Calculated properties

DFT-r2SCAN run on zinc-blende Ge0.5Si0.5, Li_Si (remark: this charge state isn't settled) finished: shortest Li–Ge bond length, q = -1 = 2.32 Å, displacement of Li from the lattice site in charge state -1 = 0.26 Å